DFT results

| formula | symmetry | case | theory | calculated surface bandgap E_g [eV] |
|---|---|---|---|---|
| lithium cuprate (Li2CuO2) | C2/m | (20-1) surface, top layer Li, then O | r2SCAN | 1.42 |